Computed values

DFT (LDA) predicts that tetragonal CuCdS₂ (P4̄m2, #115) has a Debye temperature from elastic constants of 197.8 K.
DFT (PBEsol) predicts that tetragonal CsGeBrCl₂ (P4/mmm, #123) has a Debye temperature from elastic constants of 213.3 K.
Experimentally, unstrained InN (P63mc) has a Debye temperature of 660 K (298 K). DFT (PBE) predicts that rock-salt InN (on the lattice of HfN) has a Debye temperature from elastic constants of 548.5 K.
DFT (PBE) gives trigonal B₃BiAsSb (P3m1, #156) a Debye temperature from elastic constants of 434.7 K.
DFT (PBE) predicts that L12 MnPt₃ (Pm3̄m, #221) has a Debye temperature from elastic constants of 306.9 K.
DFT (PBEsol) gives monoclinic Nb₃WO₈ (C2/m, #12) a Debye temperature from elastic constants of 585.5 K.
In experiments on InP (F-43m), the Debye temperature is 321 K. PBE+D3(BJ) gives wurtzite InP a Debye temperature from elastic constants of 288.7 K.
DFT (LDA) gives monoclinic ordered Sc₀.₅In₀.₂₅Al₀.₂₅N (P2/m, #10) a Debye temperature from elastic constants of 741.4 K.
GFN1-xTB (tight binding) gives rhombohedral MgGa₂O₄ (R3m, #160) a Debye temperature from elastic constants of 454.8 K.
DFT (r2SCAN) gives rhombohedral InAlO₃ (R3̄c, #167) a Debye temperature from elastic constants of 549.6 K.
DFT (PBEsol) predicts that rhombohedral InGaS₃ (R3c, #161) has a Debye temperature from elastic constants of 282.4 K.
MACE-MPA-0 (machine-learned potential) gives monoclinic Ga₄Al₃N₄As₃ (Cm, #8) (remark: doubtful: it relaxed to a cell whose proportions differ from the given one's by over 8%) a Debye temperature from elastic constants of 398.7 K.
DFT (PBEsol) predicts that tetragonal ZrTaC₂ (P4/mmm, #123) has a Debye temperature from elastic constants of 644.2 K.
When InSb (F-43m) is measured, the Debye temperature is 202 K. PET-MAD-S 1.6 (machine-learned potential) gives wurtzite InSb (started as Cmc21) a Debye temperature from elastic constants of 193.7 K.
PBEsol+D3 predicts that AgCuS (Cmcm) (remark: doubtful: it relaxed to a cell whose proportions differ from the given one's by over 8%) has a Debye temperature from elastic constants of 226.4 K.
DFT (PBEsol) predicts that tetragonal TaP (I4₁md, #109) has a Debye temperature from elastic constants of 437.5 K.